1. orthorhombic NiPtCoFe [No. 47], ε_biax = +1.5% in the (001) plane, all other strains zero: WC DOS near EF (about ±0.2 eV) 0.754 states/eV per atom, ⟨vF⟩ 3.324 10⁵ m/s, spin polarization P close to the Fermi level -55.75 %, largest local magnetic moment (spin contribution) 2.971 μB
2. tetragonal WNbO5 [No. 107]: rVV10 DOS near EF (about ±0.2 eV) 0.285 states/eV per atom
3. rhombohedral WVN2 [No. 166]: PBEsol (remark: doubtful) DOS near EF (about ±0.2 eV) 0.752 states/eV per atom, ⟨vF⟩ 3.798 10⁵ m/s
4. tetragonal Ni3Pt3FeMn [No. 115]: PBE DOS near EF (about ±0.2 eV) 0.654 states/eV per atom, spin polarization P close to the Fermi level -28.34 %, largest local magnetic moment (spin contribution) 3.647 μB
5. 1T-iridium ditelluride: LDA DOS near EF (about ±0.2 eV) 0.581 states/eV per atom, ⟨vF⟩ 5.942 10⁵ m/s
6. tetragonal BiCuOTe [No. 129], -1% (001) biaxial strain: PBE (remark: doubtful) DOS near EF (about ±0.2 eV) 0.095 states/eV per atom
7. In2Ga2AsSb3 [Imm2], at 0.5 GPa: r2SCAN+SOC DOS near EF (about ±0.2 eV) 0.444 states/eV per atom
8. CoNbSe4 [P-6m2]: PBE DOS near EF (about ±0.2 eV) 0.801 states/eV per atom
9. monoclinic molybdenum diphosphide [No. 12], shear strain of +2.25% between the [010] and [001] directions: LDA DOS near EF (about ±0.2 eV) 0.248 states/eV per atom
10. cubic Ru3LuC [No. 221], +2.4% (110) biaxial strain: LDA DOS near EF (about ±0.2 eV) 0.776 states/eV per atom, strain energy 23.08 meV per atom, average in-plane normal stress (+ tensile, − compressive) 11.00 GPa
11. B2 PtHf [No. 221]: LDA DOS near EF (about ±0.2 eV) 0.804 states/eV per atom, ⟨vF⟩ 6.209 10⁵ m/s, G_VRH 30.64 GPa, Young's modulus (Voigt–Reuss–Hill average) 87.62 GPa, C11 226.1 GPa, C12 198.2 GPa
12. RuO2 [P42/mnm]: LDA DOS near EF (about ±0.2 eV) 0.554 states/eV per atom
13. NaLiHg [P-6m2]: RPBE DOS near EF (about ±0.2 eV) 0.491 states/eV per atom, ⟨vF⟩ 7.375 10⁵ m/s, G_VRH 8.42 GPa, Young's modulus (Voigt–Reuss–Hill average) 21.82 GPa, C11 41.33 GPa, C12 17.75 GPa
14. rhombohedral PtTe [No. 166], -1% (0001) biaxial strain: PBE+D3(BJ) DOS near EF (about ±0.2 eV) 0.483 states/eV per atom, ⟨vF⟩ 8.077 10⁵ m/s, strain energy 2.100 meV per atom, average in-plane normal stress (+ tensile, − compressive) -1.505 GPa
15. orthorhombic InBAsSb [No. 25]: r2SCAN DOS near EF (about ±0.2 eV) 0.457 states/eV per atom, ⟨vF⟩ 6.953 10⁵ m/s
16. CoFe [Pm-3m]: rSCAN DOS near EF (about ±0.2 eV) 0.279 states/eV per atom, spin polarization P close to the Fermi level -4.24 %, largest local magnetic moment (spin contribution) 3.167 μB [measured: ordered moment 2.9 μB (for Fe)]
17. hexagonal MoTiS4 [No. 187], shear strain of +1.5% between the [11-20] and [1-100] directions: LDA (remark: doubtful) DOS near EF (about ±0.2 eV) 0.201 states/eV per atom
18. rhombohedral W2CSi [No. 166], at p = 1.5 GPa: PBEsol DOS near EF (about ±0.2 eV) 0.614 states/eV per atom, ⟨vF⟩ 5.188 10⁵ m/s
19. monoclinic ZrHf3N4 [No. 12], -1% [001] uniaxial strain: PBEsol DOS near EF (about ±0.2 eV) 0.296 states/eV per atom, strain energy 1.335 meV per atom, applied uniaxial stress (σ > 0 for tension) -3.771 GPa
20. Sr2TaPbO6 [P4/mmm], at 5 GPa: PBEsol DOS near EF (about ±0.2 eV) 0.056 states/eV per atom
21. trigonal Cu2MgSiO4 [No. 164], at p = 6 GPa: PBE (remark: doubtful) DOS near EF (about ±0.2 eV) 0.296 states/eV per atom
22. NiCoSeTe, sheet: LDA (remark: doubtful: it relaxed to a cell whose proportions differ from the given one's by over 8%) DOS near EF (about ±0.2 eV) 1.104 states/eV per atom, largest local magnetic moment (spin contribution) 0.000 μB
23. cubic Ti3ZrN4 [No. 221]: LDA (VWN) DOS near EF (about ±0.2 eV) 0.415 states/eV per atom
24. β′-AlNi2Ti: BLYP DOS near EF (about ±0.2 eV) 0.890 states/eV per atom, ⟨vF⟩ 3.075 10⁵ m/s